DFT results

ωB97M-V//ωB97X-D3(BJ) run on gaseous ZrMe(OMe)⁻, anion of: methoxo(methyl)zirconium finished: ground-state spin multiplicity = 2
ωB97M-V//ωB97X-D3(BJ) run on gaseous MoCp2Cl, name: chlorobis(cyclopentadienyl)molybdenum finished: ground-state spin multiplicity = 2